{"formula": "V2SiC", "sg": "P4/mmm", "xc": "r²SCAN", "elastic constant C13 [GPa]": 84.50, "elastic constant C33 [GPa]": 409.0, "elastic constant C44 [GPa]": 61.37, "Poisson's ratio (Hill average)": 0.286, "longitudinal speed of sound in a polycrystal [km/s]": 8.068, "transverse speed of sound in a polycrystal [km/s]": 4.417}
{"formula": "GeSi₅C₂", "sg": "R3m, no. 160", "case": "(0001)-plane biaxial strain: -1%", "xc": "GGA-PBEsol", "strain normal to the (0001) plane [%]": 0.380}